Calculated properties

| Compound | Symmetry | Method | Net magnetic moment [μB per atom] |
|---|---|---|---|
| LaMgFeAl2 | P4/mmm | DFT (r2SCAN) | 0.00 |
| Ag2MgCoF6 | P21/c | r2SCAN+U | 0.00 |
| U2Ta6O19 | Cmcm | r2SCAN+U | 0.15 |
| CoIr2Zn | R3m | DFT (r2SCAN) | 0.69 |
| Ag3(AsO4)2 | P1 | DFT (r2SCAN) | 0.08 |
| Sr5Au2Ga | I4/mcm | DFT (r2SCAN) | 0.03 |
| MgZn2V3O8 | C2/m | r2SCAN+U | 0.00 |
| V3InSb5 | P6/mmm | r2SCAN+rVV10 | 0.05 |
| TiPd4Zn5 | P4/mmm | DFT (r2SCAN) | 0.00 |
| BaPuAu2Sn2 | P-3m1 | DFT (r2SCAN) | 0.00 |
| V3MoFe2 | Cmmm | DFT (r2SCAN) | 0.23 |
| La6MnSb15 | Imm2 | r2SCAN+rVV10 | 0.17 |
| Cr3Nb6O11 | P-3m1 | r2SCAN+U | 0.23 |
| Li8Mn4O11 | P1 | r2SCAN+U | 0.00 |
| LaCe5N6 | C2/m | DFT (r2SCAN) | 0.28 |
| Y2AmF8 | C2/m | DFT (r2SCAN) | 0.64 |